Computed values

* 2×1 reconstruction of the clean Ge(001) surface, reaction SiH3Cl(g) → SiH3* + Cl* (dissociative adsorption; the two halves go to facing atoms of two dimer rows) at whichever two nearby dimer atoms give the lowest path (bare Ge and bare Ge), 2.56 nm² cell: r²SCAN+rVV10 (remark: not checked against measurements) energy of adsorption before reaction, with negative values for bound states -0.45 eV, E(product) − E(separated reactants) -1.17 eV, reaction energy ΔE, separated reactants → product, at the most favorable site found -1.49 eV
* H-terminated Si0.5Ge0.5(001)-(2×1), pseudomorphically strained to Si (−2.0%), reaction BH3(g) + H* → BH2* + H2(g) (exchange with a surface group; the two bonds swap partners) at a surface Si atom, 2.36 nm² cell: RPBE//r²SCAN+rVV10 (remark: not checked against measurements; one random arrangement of the alloy) energy of adsorption before reaction, with negative values for bound states -0.50 eV